DFT results

HISS gives substitutional iodine (ISe) in Se in Pm$\bar{3}$m (1/32 substitution) a density of states N(E) averaged over approximately E$_F$ ± 0.4 eV of 0.423 states/eV per atom.
GGA-PBEsol predicts that RhRuCaC$_2$ in I$\bar{4}$m2 (remark: without LO-TO splitting) has a maximum zone-center phonon frequency (no LO-TO splitting) of 570 cm⁻¹.
HSE06 predicts that the (101) surface of Cu2ZnBr4 in I-42m (5.0 Å film) has a calculated E$_g$ of 3.63 eV.
GGA-PBEsol gives Ti4Co3Pd in R-3m a density of states N(E) averaged over approximately E$_F$ ± 0.4 eV of 1.239 states/eV per atom, a spin polarisation in the vicinity of the Fermi level of 2.08 % and a max. atomic spin moment m$_s$ of 0.566 μB.
r²SCAN+SOC gives the (101) surface of Nb5Mo4Ru in P4/mmm (12.5 Å film) (remark: doubtful: it includes the strain energy of another functional's geometry) a surface formation energy of 3.12 J m-2.
r²SCAN gives a neutral titanium-on-tellurium antisite (TiTe) in Ti$_3$Te in Pm$\bar{3}$n (supercell size: 32 atoms, chemical potential limit: Ti-rich) a defect formation energy of 0.00 eV.
EV93 gives a substitutional ruthenium impurity at the strontium site (RuSr) in SnSr$_2$O$_4$ in P4$_2$/ncm (1/8 substitution) a total spin moment per cell of 4 μB and a max. atomic spin moment m$_s$ of 3.112 μB.
GGA-PBEsol predicts that a neutral cobalt-site vacancy (VCo) (site 1 of 2) in Al$_3$CoRhIr in Pmm2 (48-atom simulation cell, with respect to the elemental phases) has a defect formation energy of 1.06 eV.
SCAN+rVV10 predicts that GaAuCa$_2$ in P4/mmm has a density of states N(E) averaged over approximately E$_F$ ± 0.4 eV of 0.543 states/eV per atom.
r²SCAN+rVV10 gives a (100) slab of NiRh$_3$B$_2$ in C2/m (10.9 Å thick layer) a surface formation energy of 2.76 J m-2.
HSE12s gives a substitutional copper impurity at the gold site (CuAu) in SnAu$_2$In$_2$ in P$\bar{3}$m1 (1/12 substitution) a density of states N(E) averaged over approximately E$_F$ ± 0.4 eV of 0.378 states/eV per atom.
GAM gives AlAu$_2$Pd$_5$ in I4/mmm a density of states N(E) averaged over approximately E$_F$ ± 0.4 eV of 0.763 states/eV per atom.